Task: estimate the r²SCAN result for HfTaW3C2 (space group I4mm).
Answer: E_f -0.4 eV atom⁻¹

Q: What does r2SCAN+rVV10 give for wurtzite MgS (space group P63mc)?
A: The minimum optical phonon frequency at q = 0 is 91 cm-1, the top of the phonon spectrum at Γ with the LO–TO correction applied is 440 cm-1 and the average polar-mode frequency ⟨ω⟩ is 337 cm-1.

Task: estimate the r²SCAN result for the rhombohedral Cr₃Tc₂C₄(101̄1) surface (space group R3m) (non-spin-polarized).
Answer: γ_surf 3.2 J m-2

Q: What does r2SCANh give for rhombohedral TlBaTiTaO₆ (space group R3m)?
A: The ε∞ is 5.42, the minimum optical phonon frequency at q = 0 is 93 cm-1 and the top of the phonon spectrum at Γ with the LO–TO correction applied is 841 cm-1.

Task: estimate the r²SCAN result for ScHfN2 (space group R-3m).
Answer: r2SCAN resistivity of a square wire of width 8 nm at 300 K 24.8 μΩ·cm

Task: estimate the r²SCAN result for Mg2TaN3 (space group C2/m).
Answer: E_f -1.3 eV atom⁻¹

Q: What does HSE06, with r2SCAN's spin-orbit correction give for rhombohedral zinc orthotellurate (space group R3̄) (wavelength: 193, thickness: 1200, diameter: 40, bias: 3, gap: HSE06, bands: semilocal)?
A: The calculated photodiode Eg is 3.34 eV.

Q: What does r2SCAN+rVV10 give for rhombohedral Ba₃Y₂Ge₂Se₄ (space group R3̄m)?
A: The energy width of the hyperbolic regime is 0.28 eV, the CIELAB chroma C*ab is 9, the L* is 56, the a* value is 8, the b* color value (+ yellow, − blue) is 1 and the lowest principal plasma energy is 1.05 eV.

Q: What does r²SCAN give for the orthorhombic lutetium oxyhydride(011) surface (space group Pnma)?
A: The ionization potential is 5.6 eV.

Q: What does r²SCAN give for monoclinic Ba₂SiSb₄ (space group Cm)?
A: The volume is 34 Å³/atom.

Task: estimate the r2SCAN+U result for monoclinic Cu₂MgHfO₄ (space group C2/m).
Answer: magnetization M 0.0 μB/atom

Task: estimate the r²SCAN result for the orthorhombic lutetium borate(112) surface (space group Imma).
Answer: ionization potential 5.3 eV

Task: estimate the r2SCAN+rVV10 result for the monoclinic KNa₃InGa₃BiSb₁₅(001) surface (space group Pm) (remark: may be polar).
Answer: γ_surf 0.5 J m-2

Q: What does HSE give for Cs2HgCdF6 (space group Fm-3m)?
A: The calculated band gap is 3.7 eV.

Q: What does rev-vdW-DF2 give for orthorhombic RhSBr (space group Pmmn)?
A: The mass per unit volume is 5.41 g/cm3 and the DOS at EF is 0.076 per eV per atom.

Q: What does r²SCAN give for tetragonal V₁₁ReSi₄ (space group P4̄2m)?
A: The volume is 13 Å³/atom.